GGA-PBEsol run on C6 Mo1 Nb3 Ta4 (space group Pm) finished: mean Nb–neighbor distance (3 nearest neighbors) = 2.187 Å, mean Mo–neighbor distance (3 nearest neighbors) = 2.103 Å
r²SCAN run on ordered Ta3.5Nb0.5CN (space group Pm) finished: mean Nb–neighbor distance (3 nearest neighbors) = 2.199 Å, mean Ta–neighbor distance (3 nearest neighbors) = 2.176 Å